{"compound": "(11-20)-oriented ordered GaAs0.5Sb0.5 surface", "space_group": "P3m1, No. 156", "system": "thickness t = 4.2 Å", "method": "r2SCAN+D3(BJ)-ATM", "electron affinity χ [eV]": 3.75}
{"compound": "γ-ZrH", "space_group": "P42/mmc", "system": "(101) surface, 5.4 Å film", "method": "DFT (PBEsol)", "work function Φ [eV]": 3.96}
{"compound": "BiPd2SrP", "space_group": "I4mm, No. 107", "method": "DFT-LDA", "computed energy gap [eV]": 0.00}
{"compound": "Al6TaTi", "space_group": "Cmmm, No. 65", "system": "neutral v_Ti center, cell size N_atoms = 32", "method": "DFT (PBEsol)", "average outward movement of the atoms coordinating the defect site [angstrom]": -0.002, "greatest distance moved by any host atom [angstrom]": 0.124}
{"compound": "(11-20)-oriented ordered Cd0.5Mg0.5Te surface", "space_group": "P3m1, No. 156", "system": "thickness t = 4.6 Å", "method": "DFT-LDA", "ionization energy [eV]": 5.96}
{"compound": "HgSr", "space_group": "Pm-3m, No. 221", "system": "In_Hg center, substitution level 1/16", "method": "r2SCAN meta-GGA", "energy of substitution [eV]": 0.06}
{"compound": "NbNaCl6", "space_group": "P21/c, No. 14", "system": "freestanding sheet, 2-layer stack", "method": "PBE+D3(BJ)", "electron affinity χ [eV]": 5.35}
{"compound": "alpha-Si3N4", "system": "C_N center (site 2 of 4), substitution level 1/16", "method": "DFT (PBE)", "remark": "doubtful", "total magnetic moment per cell [μ_B]": 0.500, "maximum local spin moment [μ_B]": 0.117}
{"compound": "Ga4Al4SrBa", "space_group": "C2/m, No. 12", "method": "DFT (PBE)", "formation energy per atom [eV atom⁻¹]": -0.36}
{"compound": "ordered AlP0.5As0.5", "space_group": "R3m, No. 160", "system": "biaxial ε∥ = +1.2% in (0001) ∥ {111}_cubic", "method": "DFT (PBE)", "a-axis length [angstrom]": 4.019, "cell parameter along the c axis [angstrom]": 19.35}
{"compound": "(010)-oriented KCNS surface", "space_group": "Pbcm, No. 57", "system": "thickness t = 9.9 Å", "method": "r2SCAN+rVV10", "electron affinity χ [eV]": 1.53}
{"compound": "monoclinic TaRbO3", "method": "DFT (PBE)", "remark": "doubtful: it includes the strain energy of another functional's geometry", "formation energy per atom [eV atom⁻¹]": -2.59}
{"compound": "(10-10)-oriented ScLi6Na surface", "space_group": "R-3m, No. 166", "system": "thickness t = 4.3 Å", "method": "RPBE", "remark": "doubtful: it includes the strain energy of another functional's geometry", "surface energy [J/m^2]": 0.60}
{"compound": "SnNbS2Se2", "space_group": "P2/m, No. 10", "system": "freestanding sheet, 1-layer-thick film", "method": "DFT-LDA", "remark": "doubtful: it includes the strain energy of another functional's geometry", "formation energy per atom [eV atom⁻¹]": -0.59}
{"compound": "ordered Zr0.25Ti0.75Re2", "space_group": "P3m1, No. 156", "method": "DFT (PBEsol)", "isotropic aggregate VP [km s⁻¹]": 5.021, "isotropic aggregate VS [km s⁻¹]": 2.217, "Debye characteristic temperature from elastic data [K]": 294.4}
{"compound": "ordered Mg0.8Zn0.2O", "space_group": "R-3m, No. 166", "method": "SevenNet-l3i5 (machine-learned potential)", "bulk modulus B [GPa]": 145}
{"compound": "ZnTe", "space_group": "I-4m2, No. 119", "system": "neutral Zn_Te center, (001)-oriented, in-plane biaxial strain of +1.2%, supercell size 32 atoms", "method": "PBEsol+D3", "remark": "doubtful: a missing or small moment may come from starting with too little spin, or none", "total magnetic moment per cell [μ_B]": 0.000, "maximum local spin moment [μ_B]": 0.000}
{"compound": "La5Sb3", "space_group": "P63/mcm, No. 193", "method": "r2SCAN meta-GGA", "a-axis length [angstrom]": 9.581, "cell parameter along the c axis [angstrom]": 6.685, "experiment": "a = 9.42, c = 6.62 Å (D8_8)"}
{"compound": "GaIn2Pt3La3", "space_group": "Amm2, No. 38", "method": "PET-MAD-S 1.6 (machine-learned potential)", "bulk modulus B [GPa]": 83}
{"compound": "CdSe", "system": "thin (110)-oriented layer, thickness t ≈ 13 Å", "method": "PBE+D4", "electron affinity χ [eV]": 4.58}
{"compound": "ordered WS1.2Se0.8", "space_group": "Cm, No. 8", "method": "PET-OMAD-S+D3(BJ) (machine-learned potential)", "bulk modulus B [GPa]": 75}
{"compound": "NbW", "space_group": "P21/m", "system": "(001) surface, 5.3 Å film", "method": "DFT (PBE)", "surface energy [J/m^2]": 2.71}
{"compound": "ZrN", "space_group": "P63/mmc, No. 194", "system": "neutral v_Zr center, 36-atom host supercell, N-rich regime", "method": "DFT (PBE)", "remark": "doubtful: it includes the strain energy of another functional's geometry", "E_form [eV]": 0.59}
{"compound": "Sn2WHfSi4O16", "space_group": "P-4m2, No. 115", "method": "DFT (PBEsol)", "formation energy per atom [eV atom⁻¹]": -2.42}